CH3CH2CH3* → CH3CH2CH2* + H* on Hf/N-terminated HfN(100)
functional: rev-vdW-DF2
remark: this method missed its lab check; the program warned about an electronic state
E_TS − E_IS, with the adsorbed reactant as initial state: 1.28 eV
apparent activation energy relative to the gas-phase reactant: 0.88 eV

gas-phase reaction AlH(CH3)F → AlHF + CH3
functional: CCSD(T)//PBE0-D3(BJ)
remark: not checked against measurements
reaction enthalpy at 298 K: 347.3 kJ/mol

Sb(NH2)2 → Sb(NH2) + NH2 (gas phase)
functional: CCSD(T)//ωB97X-D3(BJ)
remark: not checked against measurements; a ground state's spin is unsure
energy required to break the bond at T = 0 K: 2.58 eV

gas-phase dissociative electron attachment e⁻ + SbMe2(NHMe) → SbMe(NHMe) + CH3⁻
functional: B2GP-PLYP-D3(BJ)//ωB97X-D3(BJ)
remark: not checked against measurements
0 K thermochemical threshold energy: 2.42 eV

Ru3(CO)12/SiH3CH3 thermal ALD process for RuSi on Ru/Si-terminated RuSi(110) (CsCl structure), doses: 10 Pa for 2 s then 100 Pa for 10 s, with 5 s purges
functional: a mean-field microkinetic model on optB88-vdW//rev-vdW-DF2 (worse than guessing on published processes)
remark: this model missed its lab check; growth from the precursor alone may be false; the model has no sink for the precursor's carbon, so any that stays limits growth; saturation is unsure, as dense layers rebuild the surface; unlimited, CVD-like growth from an endless supply of gas, off the film's composition, with solid C favoured; not yet steady
net per-cycle Ru growth at 100 °C: 0.82 atoms/nm²
net per-cycle Si growth at 100 °C: 0.024 atoms/nm²

CHNH on Al/Ir-terminated IrAl(110)
functional: optB88-vdW//rev-vdW-DF2
remark: the same calculation in rev-vdW-DF2 missed its lab check
formation energy taking CH4(g), NH3(g) and H2(g) as reference states: 1.10 eV

amorphous InGaZnO4 (cooled at 3 K/ps), Zn atom (bonded to 4 O and 1 H; to 4 O without the defect; 2.16 Å from the defect) at an O vacancy holding one H (charge -1; as H on metal; the missing O was bonded to 2 In, 1 Ga and 1 Zn; nearest metals Zn at 1.7 Å, Ga at 1.7 Å, In at 2.0 Å, In at 2.3 Å and Zn at 3.2 Å)
functional: LAK on r2SCAN geometries
remark: such values missed their lab check; a learned potential made the glass; it may ionize in a larger cell; metals trap two of the electrons, and in HSE06 such forms are almost never as stable as charge +1
C_Q(⁶⁷Zn): -19.2 MHz

a-Ga2O3, O atom (bonded to 3 Ga at 1.88 to 1.99 Å), defect-free, melt-quenched sample 4
functional: r2SCAN with semicore states
remark: such values missed their lab check; a learned potential made the glass
¹⁷O C_Q: -5.33 MHz

the reaction Mo(C6H6)(CO)3(g) + 3 N2O(g) → Mo(s) + C6H6(g) + 3 CO2(g) + 3 N2(g)
functional: ωB97M-V with measured sublimation enthalpies
remark: this method missed its lab check
enthalpy change of the reaction at 298 K: -11.21 eV

organosilicate glass (SiCOH) with two methyl groups to three Si (modelled as Si27C18O45H54), reaction Si-CH3 + HF → Si-F + CH4 of one molecule with one Si-CH3 bond, mean over 3 typical bonds
functional: r2SCAN+rVV10
remark: this method missed its lab check on reaction energies; the glass is a bond-switching model
overall reaction energy from the separated molecule and glass to the reacted glass and gaseous by-product (negative if exothermic): -1.55 eV

bare W(110), reaction C6H18NSi2* + H2O → SiMe3(NHSiMe3) + OH* at a full inhibitor layer of hexamethyldisilazane (bound by SiMe3(NHSiMe3) → Si2C6H18N* + ½ H2; 2.0 per nm²), 1.48 nm² cell, gas at 10 Pa
functional: transition-state theory on rev-vdW-DF2//r2SCAN+rVV10
remark: r2SCAN+rVV10 missed its lab check on layers' densities and losses; a higher saddle may lie on the way; includes a rearrangement of the surface; some of the layer's molecules broke further as it was packed
Arrhenius E_a of the reaction from the adsorbed state at 250 °C: 0.74 eV
log10 k_fwd (k_fwd in s⁻¹, adsorbed reactant) at 250 °C: 8.2

the gas-phase protolysis RuCp2 + N2H4 → Ru(NH2NH)Cp + CpH
functional: ωB97M-V//ωB97X-D3(BJ)
remark: this method missed its lab check on activation energies; the saddle lies below the separated products; part of the path wasn't followed, so the barrier may be higher
Δ‡H at 298 K (singlet PES, referenced to separated reactants): 195.7 kJ/mol